Computed values

When orthorhombic ScAuSi (scandium gold silicide) (space group #62) is calculated with r2SCAN, the formation energy per atom is -0.79 eV atom⁻¹.